Task: estimate the PBE result for CoAgAl₂ (P4mm, #99).
Answer: total magnetic moment per atom 0.2 μB per atom

Q: What does r2SCAN give for a two-dimensional (2D) nanosheet of CrOCl (Pmmn, #59) (thickness of 2 layers)?
A: The total magnetic moment per atom is 1.0 μB per atom.

Task: estimate the LDA result for Mn₂PAsS₆ (Cm, #8).
Answer: total magnetic moment per atom 0.7 μB per atom

Q: What does PBE give for a (110)-oriented Fe₂CoNi surface (Pmmm, #47) (4.1 Å thick film)?
A: The total magnetic moment per atom is 2.0 μB per atom.